ScBiO$_{3}$ (space group R3m)
functional: MACE-MPA-0 (machine-learned potential)
E − E(P4mm): -61.44 meV atom⁻¹

BiAgO$_{2}$ (space group P2$_{1}$/m)
functional: DFT (LDA)
E − E(P4mm): -201.5 meV atom⁻¹